First-principles data

According to RPBE at r²SCAN's lattice, $\mathrm{Si_{Ga}}$-$\mathrm{V_{In}}$ in CuAu-I ordered In$_{0.5}$Ga$_{0.5}$As (In/Ga alternating (001) planes (ordered model, real alloy largely random), q = 0, C1 point symmetry) has a mean bond length d_Si–As from the defect Si to its 4 nearest As atoms (64-atom host supercell, 1×1×1 k-mesh) of 2.427 Å.